According to r²SCAN+rVV10 with PBEsol's Born charges and ε∞, a perovskite SrTiO₃/SrZrO₃ (111) superlattice ((m, n) = (3, 1) cation planes, relaxed to stress σ = 0, SG P1̄, pc axes a ≤ b ≤ c, single domain, T = 0 K, const. strain) (remark: this method missed its lab check; omits the quantum motion that keeps real SrTiO3 non-polar) has a minimum principal static relative permittivity of 135, a median eigenvalue of the static permittivity tensor ε_s of 248 and a highest principal value of the static permittivity tensor of 390.